DFT results

Within PBEsol on r2SCAN+rVV10 geometries, a shorted capacitor of polar (Pca21) ZrO2 (001) between W(110) electrodes (8 cation planes thick, bcc W strained to fit the film, abrupt single-domain model, polarization counted from cubic fluorite, with 1/2 N added for each outermost cation at its top interface, polarized toward the top interface) (remark: not checked against measurements) is found to have a shift of the top interface's electron barrier from the stoichiometric interface's of -0.41 eV.

Within RPBE on r2SCAN+rVV10 geometries, a polar Pca2_1 Hf0.5Zr0.5O2(001) slab between the O faces of two IrO2(100) electrodes shorted together (8 cation planes thick, ordered alloy, rutile IrO2 strained to fit the film, abrupt single-domain model, polarization counted from cubic fluorite, with 1/2 O removed for each outermost cation at its top interface, polarized toward the top interface) (remark: not checked against measurements; an electrode reconstructed; the film became distorted at an interface; the reference film became distorted at an interface) is found to have a shift of the top interface's electron barrier from the stoichiometric interface's of -0.02 eV.

an orthorhombic (Pca2_1) ZrO2(001) ferroelectric capacitor with Mo(110) electrodes at zero bias (8 cation planes thick, bcc Mo strained to fit the film, abrupt single-domain model, polarization counted from cubic fluorite, with 1/2 O added and 1/2 H added for each outermost cation at its top interface, polarized away from the top interface) was studied in r2SCAN+rVV10 (remark: not checked against measurements), where its shift of the top interface's electron barrier from the stoichiometric interface's equals -0.17 eV.

Within r2SCAN+rVV10, a shorted capacitor of polar (Pca21) Hf0.5Zr0.5O2 (111) between Ir(111) electrodes (6 cation planes thick, ordered alloy, fcc Ir strained to fit the film, abrupt single-domain model, polarization counted from cubic fluorite, with 1/2 O added for each outermost cation at its top interface, polarized away from the top interface) (remark: not checked against measurements) is found to have a shift of the top interface's electron barrier from the stoichiometric interface's of 0.78 eV.

an orthorhombic (Pca2_1) Hf0.5Zr0.5O2(001) ferroelectric capacitor with W(110) electrodes at zero bias (8 cation planes thick, ordered alloy, bcc W strained to fit the film, abrupt single-domain model, polarization counted from cubic fluorite, with V in place of all the outermost cations and 1/2 O added for each outermost cation at its top interface, polarized toward the top interface) was studied in PBEsol on r2SCAN+rVV10 geometries (remark: not checked against measurements; sensitive to spin), where its shift of the top interface's electron barrier from the stoichiometric interface's equals 0.44 eV.

an orthorhombic (Pca2_1) Hf0.5Zr0.5O2(111) ferroelectric capacitor with Ru(0001) electrodes at zero bias (6 cation planes thick, ordered alloy, hcp Ru strained to fit the film, abrupt single-domain model, polarization counted from cubic fluorite, with V in place of all the outermost cations and 1/2 O added for each outermost cation at its top interface, polarized away from the top interface) was studied in PBEsol on r2SCAN+rVV10 geometries (remark: not checked against measurements; sensitive to spin), where its shift of the top interface's electron barrier from the stoichiometric interface's equals 0.23 eV.

Within r2SCAN+rVV10, a slab of Pca2_1 Hf0.5Zr0.5O2(111) in contact on both sides with the (111) surface of short-circuited rhodium electrodes (6 cation planes thick, ordered alloy, fcc Rh strained to fit the film, abrupt single-domain model, polarization counted from cubic fluorite, with 1/2 O added and 1/2 H added for each outermost cation at its top interface, polarized away from the top interface) (remark: not checked against measurements) is found to have a shift of the top interface's electron barrier from the stoichiometric interface's of 0.22 eV.

Within LDA on r2SCAN+rVV10 geometries, a metal-ferroelectric-metal stack of (001)-oriented P4mm PbTiO3 and Pt(001) electrodes at zero bias (17 cation planes thick, ending in TiO2, fcc Pt strained to fit the film, abrupt single-domain model, with Al in place of all the outermost cations at its top interface, polarized toward the top interface, reached by spontaneous reversal from the opposite polarity) (remark: not checked against measurements; carriers spilled into the film in r2SCAN+rVV10, so barriers and fields reflect a pinned band edge, not the interface) is found to have a shift of the top interface's electron barrier from the stoichiometric interface's (with the stoichiometric capacitor polarized the opposite way) of -0.74 eV.

a P4mm PbTiO3(001) ferroelectric capacitor with RuO2-terminated SrRuO3(001) top and bottom electrodes in short circuit (17 cation planes thick, ending in PbO, cubic perovskite SrRuO3 strained to fit the film, abrupt single-domain model, with Ca in place of all the outermost cations at its top interface, polarized toward the top interface) was studied in LDA on r2SCAN+rVV10 geometries (remark: not checked against measurements; sensitive to spin; a band edge is near the Fermi level in r2SCAN+rVV10, so carriers may spill into the film; a band edge is near the Fermi level in r2SCAN+rVV10, so carriers may spill into the film in the reference capacitor), where its shift of the top interface's electron barrier from the stoichiometric interface's equals -0.01 eV.